Simulation summary

Q: What does r²SCAN+rVV10 give for the (0 0 1) surface of orthorhombic CuAu2TaTe4 (copper gold tantalum telluride) (space group Pma2) (remark: may be polar)?
A: The γ_surf is 0.54 J/m2.

Q: What does r²SCAN+rVV10 give for the (1 1 2) surface of tetragonal RbCuTe (rubidium copper telluride) (space group P4/nmm)?
A: The γ_surf is 0.23 J/m2.

Task: estimate the r²SCAN+rVV10 result for the (1 0 0) surface of monoclinic CrNbSe5 (chromium niobium selenide) (space group P2_1/m).
Answer: γ_surf 0.23 J/m2

Q: What does r²SCAN give for orthorhombic intermetallic LiThCu4(1 3 0) surface (space group Cmmm)?
A: The γ_surf is 1.28 J/m2.

Q: What does r²SCAN give for orthorhombic Ti3BN(3 0 1) surface (space group Pnma)?
A: The γ_surf is 2.64 J/m2.

Q: What does r²SCAN give for cubic intermetallic ScTiFe4(2 1 0) surface (space group F-43m)?
A: The γ_surf is 2.49 J/m2.

Q: What does r²SCAN give for orthorhombic CuSiB6(0 1 0) surface (space group Cmce) (remark: may be polar)?
A: The γ_surf is 1.87 J/m2.

Q: What does r²SCAN give for the (116) surface of PtZn3 (space group I4/mmm)?
A: The γ_surf is 1.05 J/m2.

Q: What does r²SCAN+rVV10 give for trigonal Al14As3P11(10-10) surface (space group P3)?
A: The γ_surf is 1.03 J/m2.

Task: estimate the r²SCAN result for hexagonal intermetallic LaPt2Al(0001) surface (space group P6_3/mmc).
Answer: γ_surf 1.29 J/m2

Task: estimate the r²SCAN result for monoclinic Be2Ge2As3P(0 0 1) surface (space group C2).
Answer: γ_surf 0.99 J/m2

Task: estimate the r²SCAN+rVV10 result for the (001) surface of Sr3SnS4 (space group Pmmm).
Answer: γ_surf 0.53 J/m2

Q: What does r²SCAN+rVV10 give for tetragonal Cs3SbO(1 1 1) surface (space group P-4m2) (remark: may be polar)?
A: The γ_surf is 0.25 J/m2.

Q: What does GGA-PBEsol give for the (0 0 1) surface of orthorhombic TiTa3Si2 (titanium tantalum silicide) (space group Cmmm)?
A: The γ_surf is 2.84 J/m2.

Task: estimate the r²SCAN result for tetragonal ScTiTaOs4Al(1 0 2) surface (space group P4/mmm).
Answer: γ_surf 3.11 J/m2

Task: estimate the r²SCAN result for the (1 0 0) surface of cubic Pd17Se15 (palladium selenide) (space group Pm-3m).
Answer: γ_surf 0.75 J/m2